Computed values

| formula | space group | theory | result |
|---|---|---|---|
| Na2HP3O9 | P-1 | r²SCAN | average Na Bader charge 0.90 e; average H Bader charge 0.68 e; average P Bader charge 3.87 e; average O Bader charge -1.56 e |
| Ba8AlSn2 | C2/m | r²SCAN | occupation n_5p per Ba atom 6.0; mean energy of the filled barium 5p states measured from the Fermi level -14.66 eV; occupation n_3p per Al atom 3.4; mean energy of the filled aluminum 3p states measured from the Fermi level -0.92 eV; occupation n_5s per Sn atom 1.7; mean energy of the filled tin 5s states measured from the Fermi level -6.82 eV |
| TaPt2Cu2 | C2/m | r²SCAN | mean imaginary dielectric constant ε₂ due to interband transitions at wavelengths of 800 to 2500 nm 24 |
| antiperovskite CSm₃Tl | - | r²SCAN | small-sphere absorption in water over the 400–700 nm range 13 μm²/μm³; small-sphere absorption in water over the 700–1350 nm range 4.4 μm²/μm³ |
| Ga₂K₃O₁₂P₃ | Pna2₁, orthorhombic | r²SCAN+SOC | hole-band spin splitting 0.00 meV; energy separation of the spin-split conduction bands 0.00 meV |
| IrPd₂Sn₃Y₃ | P-62m, hexagonal | HSE | calculated band gap Eg 0.00 eV |
| Sr₃Zn₅ | C2/m, monoclinic | r²SCAN | density of states at the Fermi level 0.63 per eV per atom |
| C18H12N2O2Pt | P21/c | r²SCAN+rVV10 shifted to the HSE06 gap | refractive index in the long-wavelength limit 2.06; clamped-ion dielectric permittivity ε(∞) 4.24; RI at 589 nm 2.31; long-wavelength refractive-index anisotropy 0.240; birefringence at 589 nm 0.082; E_onset (direct absorption, α = 1/μm) 2.41 eV |
| Tl2Cu(SO4)2·6H2O | P21/c | r²SCAN | bandgap pressure coefficient αP -73.8 meV/GPa; calculated volumetric deformation potential of the energy gap 2.01 eV; calculated hydrostatic deformation potential of the lowest direct gap (dE/d ln V) 1.96 eV; bulk modulus B 27.2 GPa |
| Ca3ZrTa3N8 | R-3m | r²SCAN | mean imaginary dielectric constant ε₂ due to interband transitions at wavelengths of 800 to 2500 nm 2.2 |
| BiF₈Hg₂K | Pmmm, orthorhombic | r²SCAN | formation energy from the elements -2.17 eV atom⁻¹ |
| Eu₂IrLiO₆ | P2₁/c, monoclinic | r²SCAN | mean Li Bader volume 2.9 Å3; mean Eu Bader volume 15.0 Å3; mean Ir Bader volume 10.6 Å3; mean O Bader volume 12.4 Å3 |